Calculated properties

NaBa2ReO6 (Fm-3m)
functional: r²SCAN
bulk over shear modulus: 1.75
longitudinal sound speed: 4.95 km/s
transverse sound speed: 2.82 km/s
mean sound speed: 3.13 km/s
Debye temperature: 384 K
minimum lattice thermal conductivity: 1.0 W/(m K)